Computed values

According to r²SCAN+rVV10, a free-standing (011) film of 8 cation layers cut from monoclinic (P21/c) Hf0.5Zr0.5O2 (Hf and Zr in alternate planes, with 1 × (O replaced by 2 Cl) on each face per 38 Å² cell) (remark: not checked against measurements) has a (d_7,8 − d_bulk)/d_bulk for cation planes numbered from the face with higher E_vac of -4.2 %.
At the r²SCAN+rVV10 level, a Pca2_1 ZrO₂ (101) slab in vacuum (8 cation layers) (polar axis c, with 3 × (O replaced by NH) on each face per 37 Å² cell) (remark: not checked against measurements; it may have no barrier to the lower form; only metastable) shows a Δd_7,8/d_bulk (cation layers counted from the positive-polarization face) of -11.6 %.